DFT results

1. Nb4B2SnS (space group P-6m2), neutral S vacancy, 32-atom cell: HISS DOS within ~0.4 eV of E_F 0.343 states/eV per atom